## ZrN (zirconium nitride) (Fm3̄m, No. 225), under hydrostatic tension
DFT (r2SCAN) results
remark: not checked against measurements; in r2SCAN an instability sets in before the peak
ideal hydrostatic tensile strength (first peak of the true stress): 44.3 GPa
engineering mean linear strain at the peak stress: 16 %
ratio of the ideal strength to the triaxial modulus 3B: 0.056